r2SCAN+U gives NiMgKAtO6 in P312 a sizes of spin moments (with spin-orbit coupling, Ni) of 1.70 μB. r2SCAN predicts that Sc4Ir2Cu3 in P-3m1 has a mean Bader charge (Sc) of 1.54 e, a mean Bader charge (Ir) of -2.15 e and a mean Bader charge (Cu) of -0.62 e. r2SCAN predicts that Al2Ag2Ba in P4/nmm has a volume of 23.8 Å³ per atom. r2SCAN+rVV10 predicts that C6H14N8O4S2 in C2/c has a mean Bader basin volume (C) of 5.2 Å³, a mean Bader basin volume (H) of 2.5 Å³, a mean Bader basin volume (O) of 16.4 Å³, a mean Bader basin volume (N) of 15.8 Å³ and a mean Bader basin volume (S) of 30.8 Å³. r2SCAN predicts that RhY3C4 in Immm has a mean interband ε2 from 800 to 2500 nm of 13. r2SCAN predicts that CdReO4Cl in C2/m has an energy above hull of 11 meV/atom, a cohesive energy of 4.67 eV/atom, a density of 4.59 g/cm³ and a formation energy with spin-orbit coupling of -1.618 eV/atom. r2SCAN gives IrTi6Te2 in P-62m a computed band gap of 0.00 eV. r2SCAN+rVV10 predicts that Nb5Se8 in C2/m has a mean Bader basin volume (Nb) of 14.5 Å³ and a mean Bader basin volume (Se) of 24.7 Å³. r2SCAN predicts that CuNiCaSi2 in I-4m2 has a quadrupole coupling size (Ni) of 0.690 MHz, a highest NQR line (Ni) of 0.345 MHz, a field gradient Vzz (Cu) of 0.81 ×10²¹ V/m², a field gradient's asymmetry (Cu) of 0.00, a quadrupole coupling size (Cu) of 4.30 MHz and a highest NQR line (Cu) of 2.15 MHz. r2SCAN+rVV10 gives CrCoCs2S4 in Fddd an electrons per atom (filled shells, S 3p) of 4.8 and a band centre from the valence band top (filled shells, S 3p) of -3.38 eV. r2SCAN gives Ir3Co7 in Amm2 a computed band gap of 0.00 eV. r2SCAN+U+rVV10 predicts that NiCdCl4 in C2/m has an electron mass within layers of 4.8 m_e, an electron density of states mass of 14 m_e, an effective density of conduction states at 300 K of 1.2e+21 per cm³, a distance to the next conduction band of its spin of 0.03 eV, a hole mass of 2.8 m_e and a hole mass within layers of 2.5 m_e.